| formula | symmetry | case | functional | remark | result |
|---|---|---|---|---|---|
| monoclinic HfO2 | P21/c | Lu on Hf's site next to Sc on Hf's site, charge -1, spin 1/2, about C1 symmetry, nucleus: Hf with 7 O at 2.04 to 2.23 Å, 2.2 Å from the atom with the most spin | DD-PBE0 on HSE06 geometries | this charge is never the stable one | local spin population from Voronoi analysis -0.012 electrons |
| baddeleyite (ZrO2) | - | defect pair of Cl substituting for O and Hf substituting for Zr, charge 0, spin 1/2, on the O site with 3 Zr at a mean 2.09 Å, about C1 symmetry, nucleus: Hf with 6 O at 2.03 to 2.34 Å and 1 Cl at 2.42 Å, part of the defect, 4.63 Å from the atom with the most spin | DD-PBE0 on HSE06 geometries | - | local spin population from Voronoi analysis 0.001 electrons |
| diamond cubic Si | - | defect pair of a Zn substitutional and an interstitial Ni atom, charge -1, spin 1/2, about Cs symmetry, nucleus: Si with 4 Si at 2.33 to 2.36 Å, 4.52 Å from the atom with the most spin, mean of 2 alike | PBEsol on HSE06 geometries | - | local spin population from Voronoi analysis 0.022 electrons |
| 3C-SiC | F-43m | B on C's site next to P on Si's site, 3C polytype, charge +1, spin 1/2, about Cs symmetry, nucleus: P with 3 C at 1.83 Å and 1 B at 1.86 Å, part of the defect, 1.86 Å from the atom with the most spin | DFT-HSE06 | probably depends on the cell's size | local spin population from Voronoi analysis 0.004 electrons; site-projected net spin of s character (PAW sphere) -0.002 electrons; p-orbital spin population in the atom's PAW sphere -0.008 electrons; d-orbital spin population in the atom's PAW sphere 0.010 electrons |
| HfZrO4 | Pc, No. 7 | defect pair of C substituting for O and Ta substituting for Hf, polar orthorhombic phase, Hf and Zr in alternate (001) planes, charge 0, spin 1/2, on the O site with 2 Hf and 1 Zr at a mean 2.11 Å, about C1 symmetry, nucleus: Hf with 6 O at 2.05 to 2.25 Å and 1 C at 2.23 Å, 2.23 Å from the atom with the most spin | r2SCAN on HSE06 geometries | this charge is never the stable one | local spin population from Voronoi analysis 0.003 electrons |
| hexagonal La2O3 | P-3m1, No. 164 | defect pair of Si substituting for La and Sr substituting for La, charge +1, spin 1/2, about C1 symmetry, nucleus: Si with 4 O at 1.65 to 1.67 Å, part of the defect, 3.4 Å from the atom with the most spin | DFT-HSE06 | a lower, rearranged state exists | local spin population from Voronoi analysis -0.001 electrons; p-orbital spin population in the atom's PAW sphere -0.001 electrons; d-orbital spin population in the atom's PAW sphere 0.001 electrons |